DFT (r2SCAN) run on diffusion of the Co vacancy along the coincidence interface of B20 CoSi(001) with Ti-terminated TiN(111), matched at 6:15 surface cells, rotated by 0°, TiN strained by 1.5% and -2.4% (remark: this method missed its lab check; an idealized interface; the host has moments that may be an artifact; not relaxed in its magnetic state; the interface was relaxed in a higher electronic state) finished: energy change on moving the defect from bulk CoSi to the boundary (negative if energetically favourable) = -0.26 eV
rev-vdW-DF2 run on diffusion of the Co vacancy along the coincidence interface of B20 CoSi(001) with two sheets of graphene, cell matching 4:15, misorientation 15°, strain on graphene 0.8%/-3% (remark: the same calculation in r2SCAN missed its lab check; an idealized interface; not relaxed in its magnetic state; the interface was relaxed in a higher electronic state) finished: energy change on moving the defect from bulk CoSi to the boundary (negative if energetically favourable) = -0.54 eV